At the r2SCAN level, SrZnSi2N4 in I-4 (on the lattice of CaZnSi2N4) shows a mean distance to the nearest neighbour of 1.861 Å and a mean distance from the Sr site to its 4 nearest neighbours of 2.380 Å.
At the r2SCAN level, monoclinic MoTi2Si2 in C2/m, monoclinic (same cell size and shape as Ti2MoAl2) shows a mean distance to the nearest neighbour of 2.623 Å and a mean distance from the Si site to its 12 nearest neighbours of 2.788 Å.
According to r2SCAN, Al4InNPAs3 in Cm (on the lattice of Al4GaNPAs3) has a mean distance to the nearest neighbour of 2.201 Å and a mean distance from the In site to its 4 nearest neighbours of 2.415 Å.
At the r2SCAN level, rhombohedral palladium cobaltate in R-3m, rhombohedral (same cell size and shape as RhPdO2) shows a mean distance to the nearest neighbour of 2.011 Å and a mean distance from the Co site to its 6 nearest neighbours of 1.989 Å.
At the r2SCAN level, trigonal Cd3MgSe3Te in P3m1, trigonal (same cell size and shape as MgZn3Se3Te) shows a mean distance to the nearest neighbour of 2.508 Å and a mean distance from the Cd site to its 4 nearest neighbours of 2.569 Å.
According to r2SCAN, rhombohedral gallium(III) oxide in R-3, rhombohedral (same cell size and shape as Al2O3) has a mean distance to the nearest neighbour of 1.839 Å and a mean distance from the Ga site to its 6 nearest neighbours of 1.940 Å.
At the r2SCAN level, orthorhombic Ga3PAsSb in C2221, orthorhombic (same cell size and shape as Al3PAsSb) shows a mean distance to the nearest neighbour of 2.446 Å and a mean distance from the Ga site to its 4 nearest neighbours of 2.503 Å.
At the r2SCAN level, rhombohedral Al5P2As2Bi in R3m, rhombohedral (under biaxial strain of -1.5% in the (0001) plane, other dimensions fixed) shows a mean distance to the nearest neighbour of 2.417 Å, a shortest distance from Al to its first shell of neighbours of 2.351 Å and a longest distance from Al to its first shell of neighbours of 2.699 Å.
According to r2SCAN+rVV10, trigonal ordered VS1.5Te0.5 in P3m1, trigonal (same cell size and shape as Ge2S3Te) has a mean distance to the nearest neighbour of 2.444 Å and a mean distance from the V site to its first shell of neighbours of 2.383 Å.
At the r2SCAN level, tetragonal AlMn3Cr2 in P4/mmm, tetragonal (under biaxial strain of +3% in the (001) plane, other dimensions fixed) shows a mean distance to the nearest neighbour of 2.444 Å, a shortest distance from Cr to its first shell of neighbours of 2.394 Å and a longest distance from Cr to its first shell of neighbours of 2.503 Å.
According to r2SCAN, tetragonal Al3N2As in I-4m2, tetragonal (same cell size and shape as Al3N2P) has a mean distance to the nearest neighbour of 1.995 Å and a mean distance from the As site to its 4 nearest neighbours of 2.312 Å.
According to r2SCAN, rhombohedral vanadium diboride in R-3m, rhombohedral (same cell size and shape as CrB2) has a mean distance to the nearest neighbour of 1.838 Å and a mean distance from the V site to its 10 nearest neighbours of 2.191 Å.